Computed values

Within r²SCAN+rVV10, amorphous Zr60Nb40 oxide (remark: a learned potential made the glass) is found to have a mass density of 5.16 g/cm3.

glassy (SiO2)0.74(BaO)0.26 was studied in r²SCAN+rVV10 (remark: a learned potential made the glass), where its harmonic specific heat at 100 K equals 0.227 J/g·K, its harmonic specific heat at 150 K equals 0.325 J/g·K, its harmonic specific heat at 200 K equals 0.404 J/g·K, its harmonic specific heat at 250 K equals 0.469 J/g·K, its harmonic specific heat at 300 K equals 0.523 J/g·K and its harmonic specific heat at 400 K equals 0.604 J/g·K.